Computed values

r2SCAN run on La3 O10 Os2(110) surface in C2/m, No. 12, outermost layer a half-occupied layer of La, subsurface O and O, from the bulk band edges finished: valence band maximum below the vacuum level = 3.68 eV
HSE06 run on ordered Cd₀.₅Zn₀.₅Se₀.₅S₀.₅(10-14) surface in R3m, No. 160, outermost layer Cd, subsurface S, from the bulk band edges finished: valence band maximum below the vacuum level = 5.23 eV
r2SCAN run on ScMnₓAg₁₋ₓGe (x = 0.5) in P-62m, No. 189, random solid solution finished: V/N = 17.9 Å³/atom
r2SCAN run on Fe3 V1 Zr2(01-12) surface in R-3m, No. 166, outermost layer a half-occupied layer of VFe, subsurface Zr finished: local magnetic moment of the topmost Fe atoms = 2.54 μB, local magnetic moment of the topmost V atoms = 2.10 μB, local magnetic moment of the topmost Zr atoms = 0.48 μB